With PBEsol on rescaled r2SCAN geometries, we obtain for the bound P–vacancy pair, with the vacancy on the C site, in cubic TaC (Fm3̄m) (P next to 6 Ta) (remark: not checked against measurements; the small cell strains the interstitial, raising its energy) an interstitial P–vacancy binding energy without zero-point correction (positive = attractive) of 5.27 eV and a P–vacancy binding energy (relative to interstitial P, positive for attraction, with r2SCAN ZPE correction) of 5.27 eV.